* Ga$_4$PBiSb$_2$ in R3m, No. 160: PET-MAD-S 1.6 (machine-learned potential) formation energy -0.18 eV/atom
* VPd$_2$Au in P4/mmm, No. 123, -1.5% uniaxial deformation along [100]: r²SCAN lowest optical-branch frequency at the BZ center (negative for an imaginary mode) 67.83 cm^-1